Computed values

crystal & space group & system & theory & remark & result \\
\hline
ZrWSe$_2$Te$_2$ & P3m1, #156 & vanadium atom occupying a zirconium lattice site, 1 out of 4 & PBE & - & DOS near E$_F$ (about ±0.4 eV) 0.386 states/eV per atom; spin polarisation near the Fermi level 12.39 %; total spin moment per cell 2.209 μ_B; maximum local spin moment 1.979 μ_B \\
TiW$_2$B$_6$ & R-3m, #166 & neutral vacancy on the tungsten sublattice (V$_{\mathrm{W}}$), simulation box of 36 atoms & PBE & - & DOS near E$_F$ (about ±0.4 eV) 0.351 states/eV per atom \\
GaSb & I-4m2, #119 & neutral vacancy on the antimony sublattice (V$_{\mathrm{Sb}}$), simulation box of 32 atoms & r2SCAN & - & DOS near E$_F$ (about ±0.4 eV) 0.395 states/eV per atom \\
Ti3Ta2NbC6 & C2/m & - & PBE & - & DOS near E$_F$ (about ±0.4 eV) 0.313 states/eV per atom \\
AlB2-type ScB2 & P6/mmm & - & vdW-DF-C09 & - & DOS near E$_F$ (about ±0.4 eV) 0.299 states/eV per atom \\
NbSi$_2$ & P3$_2$12, #153 & neutral niobium antisite on the silicon site (Nb$_{\mathrm{Si}}$), simulation box of 27 atoms & r2SCAN & - & DOS near E$_F$ (about ±0.4 eV) 0.326 states/eV per atom \\
B2 PtAl & Pm-3m, #221 & neutral aluminum antisite on the platinum site (Al$_{\mathrm{Pt}}$), simulation box of 32 atoms & LDA & - & DOS near E$_F$ (about ±0.4 eV) 0.310 states/eV per atom \\
V$_3$S$_4$ & P6$_3$/m, #176 & - & PBEsol & - & DOS near E$_F$ (about ±0.4 eV) 0.568 states/eV per atom \\
HfSiO & P4/nmm, #129 & selenium atom occupying an oxygen lattice site (Se$_{\mathrm{O}}$), 1 out of 8 & PBE & - & DOS near E$_F$ (about ±0.4 eV) 0.235 states/eV per atom \\
HfTi$_2$C$_3$ & P-3m1, #164 & scandium atom occupying a hafnium lattice site (Sc$_{\mathrm{Hf}}$), 1 out of 4 & TPSS & - & DOS near E$_F$ (about ±0.4 eV) 0.172 states/eV per atom \\
Hf$_2$Zr$_3$TaN$_6$ & P3m1, #156 & niobium atom occupying a hafnium lattice site (Nb$_{\mathrm{Hf}}$) (site 2 of 2), doped with 25% niobium & r2SCAN & - & DOS near E$_F$ (about ±0.4 eV) 0.315 states/eV per atom \\
PdSe$_2$ & Pa-3, #205 & rhodium atom occupying a palladium lattice site (Rh$_{\mathrm{Pd}}$), 1 out of 8 & PBEsol & - & DOS near E$_F$ (about ±0.4 eV) 0.562 states/eV per atom \\
anti-NiAs-type NbN & - & bismuth atom occupying a niobium lattice site (Bi$_{\mathrm{Nb}}$), 1 out of 18 & r2SCAN & - & DOS near E$_F$ (about ±0.4 eV) 0.216 states/eV per atom \\
Ni$_3$Zn$_3$Ge$_2$ & Pmm2, #25 & - & WC & - & DOS near E$_F$ (about ±0.4 eV) 0.427 states/eV per atom \\
Sn$_2$GeSi & Pmm2, #25 & +0.5% (001) epitaxial strain, {001} in tetragonal indexing & PBE & - & DOS near E$_F$ (about ±0.4 eV) 0.129 states/eV per atom \\
YMgBiSb & P4/nmm, #129 & neutral vacancy on the yttrium sublattice (V$_{\mathrm{Y}}$), simulation box of 32 atoms & revPBE & doubtful & DOS near E$_F$ (about ±0.4 eV) 0.384 states/eV per atom \\